Calculated properties

Within r²SCAN+rVV10, the reaction Ca-O + NH3 → Ca-NH2 + H-O of one molecule with one Ca-O bond in vitreous CaMgSi2O6 (at one 2.36 Å bond picked as typical, with the attacked Ca bonded to 6 O, and the leaving O to 1 Si, 1 Mg and 1 Ca at angles of 104° and 129° to the bond, before the molecule comes) (remark: a learned potential made the glass) is found to have a partial charge of the attacked calcium from Bader analysis of 1.66 e and a Bader charge of the leaving oxygen of -1.61 e.